We ran PET-OMAD-S (machine-learned potential) on HfW<sub>2</sub>N<sub>3</sub> (#164) and found that its elastic constant C44 is 182.1 GPa, its Poisson's ratio (Hill average) is 0.345, its longitudinal speed of sound in a polycrystal is 5.752 km/s, its transverse speed of sound in a polycrystal is 2.796 km/s and its elastic Debye temperature is 428.5 K.